Simulation summary

crystal, symmetry, system, measured, functional, remark, result
TaSi3C4, "P3m1, trigonal", under uniaxial strain of -0.8% in the [0001] direction, -, DFT-r2SCAN, -, electronic density of states near the Fermi level (within about 0.2 eV) 0.283 states/eV per atom
ZrCu, "Pm-3m, cubic", -1.5% (001) biaxial strain, -, DFT (LDA), -, electronic density of states near the Fermi level (within about 0.2 eV) 1.264 states/eV per atom; Fermi-surface average of v_F 3.262 10⁵ m/s; mean in-plane stress σ_∥ (positive = tensile) -0.549 GPa
hafnium monosilicide (HfSi), "Cmmm, orthorhombic", -, -, DFT-r2SCAN, -, electronic density of states near the Fermi level (within about 0.2 eV) 0.438 states/eV per atom
ordered TiSi0.5Ge0.5, "P2/m, monoclinic", "(001) in-plane biaxial strain of +3%, no out-of-plane cell relaxation", -, WC, -, electronic density of states near the Fermi level (within about 0.2 eV) 0.583 states/eV per atom
PbZnSSe, "P-6m2, hexagonal", -, -, r²SCAN+rVV10, doubtful, electronic density of states near the Fermi level (within about 0.2 eV) 0.275 states/eV per atom
RuCoAl2, "P21, monoclinic", -1.5% (100) biaxial strain, -, DFT-PBEsol, -, electronic density of states near the Fermi level (within about 0.2 eV) 0.746 states/eV per atom
Cu2NbN2Br, "P-6m2, hexagonal", -, -, DFT-PBE, -, electronic density of states near the Fermi level (within about 0.2 eV) 0.710 states/eV per atom
HfNbC2, "P4/mmm, tetragonal", +4.5% (001) biaxial strain, -, DFT-PBE, -, electronic density of states near the Fermi level (within about 0.2 eV) 0.302 states/eV per atom; Fermi-surface average of v_F 7.034 10⁵ m/s; energy relative to the unstrained structure 83.29 meV per atom; mean in-plane stress σ_∥ (positive = tensile) 22.41 GPa
WNbTe4, -, 2D sheet, -, DFT-PBE, -, electronic density of states near the Fermi level (within about 0.2 eV) 0.652 states/eV per atom
HfNiGeSi, "Pmn21, orthorhombic", -, -, LAK, -, electronic density of states near the Fermi level (within about 0.2 eV) 0.290 states/eV per atom
anti-CdI2-type dititanium monoxide, -, "(0001) in-plane biaxial strain of +1.5%, no out-of-plane cell relaxation", -, GFN1-xTB (tight binding), -, electronic density of states near the Fermi level (within about 0.2 eV) 2.162 states/eV per atom; Fermi-surface average of v_F 0.796 10⁵ m/s; energy relative to the unstrained structure 7.806 meV per atom; mean in-plane stress σ_∥ (positive = tensile) 5.168 GPa
AgIn, P3m1, +1.6% uniaxial strain along [0001], -, SCAN, doubtful, electronic density of states near the Fermi level (within about 0.2 eV) 0.309 states/eV per atom
CCOC (Ca2CuO2Cl2), "I4/mmm, tetragonal", +1% (001) biaxial strain, -, MS2, -, electronic density of states near the Fermi level (within about 0.2 eV) 0.115 states/eV per atom
chromium orthovanadate (CrVO4), "Cmmm, orthorhombic", -, "CrVO4 (CrVO4 type, Cmcm): ordered moment 2.1 μB (for Cr, neutron diffraction)", DFT-PBE, -, electronic density of states near the Fermi level (within about 0.2 eV) 0.341 states/eV per atom; spin polarization near the Fermi level 96.32 %; highest spin magnetic moment among all atomic sites 1.889 Bohr magnetons
ZrVH3, Cmcm, -, -, DFT-PBE, -, electronic density of states near the Fermi level (within about 0.2 eV) 0.522 states/eV per atom; spin polarization near the Fermi level 23.54 %; highest spin magnetic moment among all atomic sites 0.504 Bohr magnetons
W2Ti2Si3Ge, "Pmm2, orthorhombic", -, -, MS2, -, electronic density of states near the Fermi level (within about 0.2 eV) 0.374 states/eV per atom
HfVB2, Pmc21, -, -, r²SCAN+rVV10, -, electronic density of states near the Fermi level (within about 0.2 eV) 0.353 states/eV per atom
ordered W0.5Mo0.5, "Ama2, orthorhombic", -, -, WC, -, electronic density of states near the Fermi level (within about 0.2 eV) 0.501 states/eV per atom
ordered Hf0.75Ti0.25N, "Pm-3m, cubic", -, -, PW91, -, electronic density of states near the Fermi level (within about 0.2 eV) 0.367 states/eV per atom
VNbMo2, "P2/m, monoclinic", cell parameters taken from TaNbMo2, -, DFT (LDA), -, electronic density of states near the Fermi level (within about 0.2 eV) 0.780 states/eV per atom; Fermi-surface average of v_F 4.967 10⁵ m/s
ordered Ta0.2Nb0.8N, "Cm, monoclinic", -3% (001) biaxial strain, -, DFT-r2SCAN, -, electronic density of states near the Fermi level (within about 0.2 eV) 0.076 states/eV per atom; energy relative to the unstrained structure 47.78 meV per atom; mean in-plane stress σ_∥ (positive = tensile) -24.50 GPa
ordered HgSe0.5Te0.5, "R-3m, rhombohedral", -, -, DFT-PBE, -, electronic density of states near the Fermi level (within about 0.2 eV) 0.623 states/eV per atom; Fermi-surface average of v_F 5.777 10⁵ m/s
germanium (Ge), -, -, -, revPBE, -, electronic density of states near the Fermi level (within about 0.2 eV) 0.026 states/eV per atom
Mg2CdPI2Cl, "P4/mmm, tetragonal", under uniaxial strain of -2% in the [001] direction, -, DFT-PBE, -, electronic density of states near the Fermi level (within about 0.2 eV) 0.097 states/eV per atom; energy relative to the unstrained structure 2.592 meV per atom; longitudinal stress in uniaxial tension (+) or compression (−) -1.490 GPa